{"compound": "InGaZnO4 in the amorphous state", "system": "O atom (bonded to 1 In, 2 Ga and 1 Zn; 2.36 Å from the defect) at interstitial H (charge +1; as a hydroxyl; nearest metals In at 2.3 Å, Ga at 2.4 Å, In at 2.5 Å, Ga at 2.6 Å and Ga at 2.9 Å)", "method": "LAK on r2SCAN geometries", "remark": "such values missed their lab check; a learned potential made the glass; the sign means little, as η is near 1", "quadrupole coupling C_Q of ¹⁷O [MHz]": -2.33}
{"compound": "single gas-phase pair of neutral Ni and Hg atoms", "system": "for the lowest-energy unrestricted determinant found", "method": "scalar-relativistic LDA", "remark": "unlike r2SCAN's", "net number of unpaired spins (0.9 Å apart)": 0.00, "net number of unpaired spins (2.2 Å apart)": 0.00}
{"compound": "IrZr", "space_group": "Cmcm", "system": "r2SCAN-relaxed structure, a < c < b", "method": "PBEsol + Boltzmann transport with a constant mean free path", "remark": "the same calculation in r2SCAN missed its lab check; a component's sign depends on the scattering that is assumed; so anisotropic that a polycrystal's value can lie far from the mean", "ordinary weak-field Hall coefficient at 295 K (negative if electron-like) (field along a) [×10⁻¹⁰ m³/C]": 8.54, "ordinary weak-field Hall coefficient at 295 K (negative if electron-like) (field along b) [×10⁻¹⁰ m³/C]": 0.874, "ordinary weak-field Hall coefficient at 295 K (negative if electron-like) (field along c) [×10⁻¹⁰ m³/C]": 4.27, "ordinary weak-field Hall coefficient at 295 K (negative if electron-like) (averaged over directions) [×10⁻¹⁰ m³/C]": 4.56}
{"compound": "amorphous InGaZnO4 with an amorphous Al2O3 overlayer", "system": "Ga atom (bonded to 3 O at 1.78 to 1.95 Å and 1 N at 1.93 Å; bonded to the added N; 4.1 Å into the amorphous InGaZnO4 from the interface) at an O vacancy with added N (charge +2; spin moment 1 μB; 2.6 Å into the amorphous InGaZnO4 from the interface) in a stack", "method": "HSE06 ΔSCF", "remark": "atoms' shifts narrowly missed their lab check; one small model of the interface; the mean of any spin-split line; includes a wider rearrangement of the stack; atoms move off their sites", "core-level Ga 2p binding-energy shift (relative to the same atom without the defect) [eV]": 0.17}
{"compound": "wz-GaN with a cation-site B concentration of 4.17%", "system": "(0001) film, +1% biaxial strain, one Ga46B2N48 SQS", "method": "LDA", "remark": "not checked against measurements", "lattice constant a [Å]": 3.158, "lattice constant c [Å]": 5.075}
{"compound": "Cu", "space_group": "Fm-3m", "system": "freestanding 0.76 nm (110) film, decomposed using atomic-sphere projections, conduction along [1-10] at 300 K, film of 6 atomic planes", "method": "r²SCAN", "share of the ballistic conductance (layer 1 from the top) [%]": 16.2, "share of the ballistic conductance (layer 2 from the top) [%]": 17.2, "share of the ballistic conductance (layer 3 from the top) [%]": 16.6}
{"compound": "layer of CH3C adsorbed on the nitrogen-terminated (10-11) face of epsilon-TaN", "system": "supercell area of 1.12 nm²", "method": "rev-vdW-DF2", "remark": "not checked against measurements; the surface itself rearranges", "mean formation energy per adsorbate (10.7 per nm², against CH4(g) and H2(g)) [eV]": 2.32}
{"compound": "gas-phase reaction SbEt3 → SbHEt2 + C2H4", "method": "CCSD(T)//PBE0-D3(BJ)", "remark": "not checked against measurements", "reaction enthalpy at 298 K [kJ/mol]": 107.2}
{"compound": "tailed-C7 adsorbed on Rh(111)", "system": "tailed-C7: a ring of six bare carbon atoms with a seventh on it", "method": "rev-vdW-DF2", "shortest bond from adsorbate C to surface Rh [Å]": 1.91, "longest C-C bond length within the adsorbate [Å]": 1.52}
{"compound": "e + BCl2I → I + BCl2+ + 2e (dissociative ionization, gas phase)", "method": "B2GP-PLYP-D3(BJ)//ωB97X-D3(BJ)", "remark": "not checked against measurements", "thermochemical threshold energy at 0 K [eV]": 10.69}
{"compound": "aqueous cleavage of the Si-N bond of Si(OH)3-NHSiH3 (a cluster model of silicon nitride) by acetic acid", "system": "explicit solvation by 3 further H2O, 1 mol dm⁻³ etchant, by an associative mechanism", "method": "ωB97M-V/C-PCM//B3LYP-D4", "remark": "this method missed its lab check; the change with temperature is unreliable; ωB97M-V's Si-N barriers are far below those from measured etch rates", "log10 of the Eyring rate per bond in s⁻¹ (80 °C, 1 mol/L of etchant)": 3.1}
{"compound": "a 2-atom Ta cluster on monolayer 1T-PtSe2", "system": "lowest form found, including any reaction with the surface", "method": "GGA-PBEsol", "remark": "the same calculation in r2SCAN+rVV10 missed its lab check; an atom lies within the surface; it reacts with the surface, and a lower structure may well be missing", "binding energy per atom against isolated adatoms (positive if bound) [eV]": 0.55, "energy per atom relative to the bulk metal [eV]": 0.50, "binding energy per atom against free atoms (positive if bound) [eV]": 8.43}
{"compound": "Mo(CO)6 on an otherwise clean Co(0001) surface", "system": "non-dissociative adsorption, θ = 1.19 nm⁻²", "method": "r2SCAN+rVV10", "remark": "at best metastable, as a reacted form is lower in r2SCAN+rVV10", "net Bader charge on the adsorbate [e]": -1.53, "work function change on adsorption [eV]": 0.12, "magnitude of the adsorbate's Hirshfeld spin moment [μB]": 0.47}
{"compound": "the reaction Ir(acac)2* → Ir(CH3C(O)CHC(CH2)O)(acac)* + H* on Al/Ir-terminated IrAl(110)", "system": "acac: acetylacetonate", "method": "rev-vdW-DF2", "remark": "this method puts whole depositions too far uphill", "reaction energy (each species adsorbed separately) [eV]": -0.57}
{"compound": "the gas-phase dissociative ionization e⁻ + GaBr3(OMe2) → GaBr3⁺ + Me2O + 2 e⁻", "method": "B2GP-PLYP-D3(BJ)//ωB97X-D3(BJ)", "remark": "not checked against measurements", "thermochemical threshold energy at 0 K [eV]": 11.38}
{"compound": "BaPtSn3", "space_group": "I4mm", "system": "cell and coordinates from the r²SCAN meta-GGA", "method": "r2SCAN with spin–orbit coupling + Boltzmann transport with a constant mean free path", "remark": "not checked against measurements", "transverse orbital magnetoresistance Δρ/ρ (averaged over three axes, with field times mean free path at 100 T nm) [%]": 1.8, "transverse orbital magnetoresistance Δρ/ρ (averaged over three axes, with field times mean free path at 1000 T nm) [%]": 48, "longitudinal orbital magnetoresistance Δρ/ρ (averaged over three axes, with field times mean free path at 100 T nm) [%]": 0.97, "longitudinal orbital magnetoresistance Δρ/ρ (averaged over three axes, with field times mean free path at 1000 T nm) [%]": 18}